First-principles data

rhodium silicide Rh2Si in Pnma, complex of the carbon interstitial and a vacancy on the rhodium sublattice (C_i–V_Rh), vacancy on the 4c Rh site whose nearest neighbor is Si at 2.39 Å by PBEsol (remark: not checked against measurements) => formation energy relative to that of C's most stable site (extreme Rh-rich limit, where a native defect costs no energy) 3.32 eV, formation energy relative to that of C's most stable site (extreme Si-rich limit, where a native defect costs no energy) 0.30 eV, formation energy relative to that of C's most stable site (chemical potentials midway between their two extremes) 1.25 eV
ruthenium silicide Ru2Si in Pnma, complex of the carbon interstitial and a vacancy on the ruthenium sublattice (C_i–V_Ru), vacancy on the 4c Ru site whose nearest neighbor is Si at 2.44 Å, in a hole beside the vacant site by PBEsol (remark: not checked against measurements; only metastable, as the same atoms are lower as a pair) => formation energy relative to that of C's most stable site (extreme Ru-rich limit, where a native defect costs no energy) 1.61 eV, formation energy relative to that of C's most stable site (extreme Si-rich limit, where a native defect costs no energy) 0.93 eV, formation energy relative to that of C's most stable site (chemical potentials midway between their two extremes) 1.27 eV
niobium silicide NbSi2 in P6222, carbon substituting for silicon (C_Si) by r2SCAN (remark: not checked against measurements; only metastable, as the same atoms are lower as a pair) => formation energy relative to that of C's most stable site (extreme Nb-rich limit, where a native defect costs no energy) 0.16 eV, formation energy relative to that of C's most stable site (extreme Si-rich limit, where a native defect costs no energy) 2.67 eV